{"compound": "N-vacancy–2H complex near the interface of an Al₂O₃ overlayer on GaN(0001)", "system": "0.9 Å into the GaN from its (000-1) nitrogen-face interface with Al₂O₃ (interface 2)", "method": "TASK", "remark": "one site in one model; the same calculation in HSE06 missed its lab check", "transition level above valence band of GaN (+3/+1) [eV]": 1.72, "transition level above valence band of GaN (+1/-1) [eV]": 2.92}
{"compound": "N vacancy with added 2 H near the interface of pseudomorphic Al0.25Ga0.75N on GaN(0001)", "system": "1.0 Å into the Al0.25Ga0.75N from interface 1, the Ga face, (0001), of GaN against Al0.25Ga0.75N", "method": "hybrid DFT (HSE06)", "remark": "one site in one model; this method missed its lab check", "transition level above valence band of GaN (+3/+1) [eV]": 1.01}
{"compound": "N at the O site near the SiO₂-on-GaN polar-face interfaces", "system": "1.2 Å into amorphous SiO₂ from interface 2 (N face, (000-1), of GaN), site bonded to 2 Si", "method": "hybrid DFT (HSE06)", "remark": "one site in one model; one charge is only metastable; includes a wider rearrangement of the stack; not converged with the cell's size; this method missed its lab check", "transition level above valence band of GaN (+3/+2) [eV]": -0.67, "transition level below conduction band of GaN (+3/+2) [eV]": 3.88, "transition level above valence band of amorphous SiO2 (+3/+2) [eV]": 0.38, "transition level below conduction band of amorphous SiO2 (+3/+2) [eV]": 7.09}
{"compound": "S on N's site with added H near the interface of Si3N4 on the polar faces of GaN", "system": "3.9 Å into the GaN from interface 1, the Ga face, (0001), of GaN against Si3N4", "method": "HISS", "remark": "one site in one model; the same calculation in HSE06 missed its lab check", "transition level above valence band of GaN (+2/0) [eV]": 3.12}